Calculated properties

clean Ru(0001) surface, surface Ru atom (bonded to 9 Ru, and to C and Zr of the adsorbate; 0.2 Å above the adsorbate-free surface's top heavy atom) beside intact adsorbed ZrCp(NMe2)3, surface coverage 0.99 nm⁻² by r2SCAN+rVV10 (remark: partly dissociated, with a bond stretched by over 18%) => shortest bond length Ru-Ru 2.67 Å, longest bond length Ru-Ru 2.79 Å, bond length Ru-C (to the adsorbate) 2.22 Å, bond length Ru-Zr (to the adsorbate) 2.74 Å